Simulation summary

formula & system & functional & remark & result \\
\hline
W(110) (clean surface) & WOCl4 adsorbed on a full inhibitor layer of (dimethylamino)trimethylsilane (bound by SiMe3(NMe2) → SiC5H14N* + ½ H2; 2.0 per nm²), less one molecule per cell,, A = 1.48 nm² per cell & r2SCAN+rVV10 & - & nearest-neighbor distance from the molecule's O to surface W 2.01 Å; shortest W–W distance between the molecule and the surface 2.58 Å; height of the precursor W atom above the topmost heavy atom of the undisturbed layer -2.6 Å; net Bader charge of the adsorbed molecule -2.30 e \\
TiN(111) capped with a complete NH layer in place of the next N layer & reaction N-H* + MoOCl4 → N-MoOCl3* + HCl, A = 0.93 nm² per cell & rev-vdW-DF2//r2SCAN+rVV10 & not checked against measurements & ΔE$_{rxn}$ (separated reactants → separated products) -0.54 eV; reaction energy including product desorption, relative to the separated reactants, with the surface annealed -1.13 eV \\
amorphous HfO2 with 6.7 OH per nm² & reaction MoCl5 → MoCl4* + Cl* at a full inhibitor layer of acetylacetone (enol) (bound by Hacac + OH* → C5H7O2* + H2O; 3.3 per nm²), less one molecule per cell,, 1.19 nm² cell & optB88-vdW//r2SCAN+rVV10 & not checked against measurements; one patch of a glass that a learned potential made; the inhibitors move aside, over an unknown barrier; the top may be a constrained point on the way into the layer & TS energy relative to separated reactants -0.57 eV; transition-state energy difference between the inhibited and uninhibited surfaces (inhibited − uninhibited, each at its best site) 1.79 eV \\
O-WCl$_4$*-bearing amorphous SiO$_2$ surface with 4.1 OH per nm², made by O-H* + WCl$_5$ → O-WCl$_4$* + HCl & H2 adsorbed, A = 1.45 nm² per cell & transition-state theory on rev-vdW-DF2//r2SCAN+rVV10 & not checked against measurements; one patch of a glass that a learned potential made; the precursor's own reaction is doubtful; the slab has a lower form & log10 of the first-order rate constant for molecular desorption in s⁻¹ at 150 °C 12.8; log10 of the first-order rate constant for molecular desorption in s⁻¹ at 250 °C 12.7; log10 of the first-order rate constant for molecular desorption in s⁻¹ at 350 °C 12.7; log10 of the first-order rate constant for molecular desorption in s⁻¹ at 450 °C 12.6 \\
Cl-covered Cu(100) (θ = 0.5 ML, fourfold hollow, c(2×2)) & reaction Mo(CO)6 → Mo(CO)5* + CO* (and then CO leaves to the gas), A = 1.01 nm² per cell & r2SCAN+rVV10 & - & Bader charge of the reacting Cu atom at the transition state 0.25 e; Bader charge of the reacting Cl atom at the transition state -0.57 e; Bader charge of the reacting Mo atom at the transition state 1.40 e; Bader charge of the reacting C atom at the transition state 1.15 e \\
Ru(0001) (clean surface) & reaction Hf(MeCp)2Me2 → Hf(MeCp)Me2* + MeCp* (Hf(MeCp)2Me2 = dimethylbis(methylcyclopentadienyl)hafnium) at a full inhibitor layer of butanethiol (bound by BuSH → C4H9S* + ½ H2; 5.7 per nm²), less one molecule per cell,, at a gas pressure of 10 Pa, in a 1.57 nm² simulation cell & transition-state theory on rev-vdW-DF2//r2SCAN+rVV10 & not checked against measurements; from a constrained structure, not a true saddle; with estimated vibrations & log10 of the rate constant from the adsorbed state in s⁻¹ at 250 °C -42.0 \\